Simulation summary

amorphous InGaZnO4 quenched at 270 K/ps, In atom (bonded to 5 O; to 4 O without the defect; 2.50 Å from the defect) at an O vacancy holding two H (charge +2; as one H on metal and a hydroxyl; the missing O was bonded to 2 In and 2 Ga; nearest metals Ga at 1.8 Å, In at 2.0 Å, Ga at 2.4 Å, In at 2.6 Å and In at 3.7 Å) by r2SCAN meta-GGA (remark: such values missed their lab check, which had only other elements; a learned potential made the glass) -> QCC C_Q for In-115 -292 MHz, asymmetry parameter η of the electric field gradient tensor 0.48